First-principles data

[LDA] Co3Au3Sn2 (R3m), at 2 GPa: N(E) within ~0.2 eV of E_F = 0.986 states/eV per atom, degree of spin polarisation around E_F = -48.46 %, maximum atom-resolved spin moment = 1.399 Bohr magnetons
[PBEsol] WSiC2 (P3m1, no. 156), under biaxial strain of +2.25% in the (0001) plane, other dimensions fixed: N(E) within ~0.2 eV of E_F = 0.258 states/eV per atom, average band velocity magnitude at E_F = 4.640 10⁵ m/s, strain energy per atom = 18.71 meV atom⁻¹, half-trace of the in-plane stress tensor (compression negative) = 11.15 GPa